interstitial oxygen close to the interface between Al$_{2}$O$_{3}$ and Al$_{0.25}$Ga$_{0.75}$N(0001), 5.9 Å into the Al0.25Ga0.75N from interface 1, the Ga face, (0001), of Al0.25Ga0.75N against Al2O3, bonded to 1 Al + 3 Ga at charge +2, bonded to 1 Al + 2 Ga at charge -2; HSE06 (remark: one site in one model; a metastable level; this method missed its lab check); 0/-1 trap level above the Al$_{0.25}$Ga$_{0.75}$N valence band edge 3.54 eV; depth of the (0/-1) level below the Al$_{0.25}$Ga$_{0.75}$N conduction band minimum 0.18 eV; E$_{t}$ − E$_{v}$ (0/-1), a-Al$_{2}$O$_{3}$ 3.74 eV; E$_{C}$ − E$_{t}$ (0/-1, a-Al$_{2}$O$_{3}$) 1.70 eV
vacancy on the Ga site near the interface of SiO$_{2}$ on both polar surfaces of Al$_{0.25}$Ga$_{0.75}$N, 3.2 Å into the Al$_{0.25}$Ga$_{0.75}$N from interface 1, the metal face, (0001), of Al$_{0.25}$Ga$_{0.75}$N against SiO$_{2}$, site bonded to 4 N; r2SCAN (remark: one site in one model; a broken-symmetry spin state; the same calculation in HSE06 missed its lab check); +1/0 trap level above the Al$_{0.25}$Ga$_{0.75}$N valence band edge 0.31 eV
Ge_Al substitutional at a three-N-backed Al dangling-bond site near a Si$_{3}$N$_{4}$/polar-face Al$_{0.25}$Ga$_{0.75}$N interface, 0.7 Å from interface 1 on the Al$_{0.25}$Ga$_{0.75}$N side, metal-face Al$_{0.25}$Ga$_{0.75}$N(0001) in contact with Si$_{3}$N$_{4}$; TASK (remark: one site in one model; the defect moves or rebonds away from this site; the same calculation in HSE06 missed its lab check); +2/+1 trap level above the Al$_{0.25}$Ga$_{0.75}$N valence band edge 0.74 eV